{"formula": "tetragonal (P4mm) PbZr₀.₅Ti₀.₅O₃(001) sandwiched between short-circuited Au(001) electrodes", "case": "17 cation planes thick, ending in PbO, ordered alloy, fcc Au strained to fit the film, abrupt single-domain model, at the interface that the polarization points toward", "xc": "r2SCAN+rVV10", "remark": "not checked against measurements", "number of contacts per unit area between film Pb and electrode Au atoms [per nm²]": 6.3, "closest Pb(film)···Au(electrode) contact [Å]": 2.72, "avg. contact length, film Pb to electrode Au [Å]": 2.72}